Simulation summary

| Crystal | Case | Functional | Remark | Apparent activation energy along the proposed path, relative to the reactant in the gas phase [eV] |
|---|---|---|---|---|
| dissociation of adsorbed SiH2(CH3)2 into adsorbed SiH(CH3)2 and H on Ru(0001) | - | optB88-vdW//rev-vdW-DF2 | the same calculation in rev-vdW-DF2 missed its lab check; it probably has a faster way to split; no saddle was found on the path; a reactant or product has no intact minimum | -2.32 |
| reaction CO2* → CO* + O* on Mo(110) precovered with 7.1 CO per nm² | supercell area of 1.12 nm² | optB88-vdW//rev-vdW-DF2 | the same calculation in rev-vdW-DF2 missed its lab check on clean surfaces' barriers; any barrier to entering the layer is left out; no saddle, as the path falls straight to the products | -1.00 |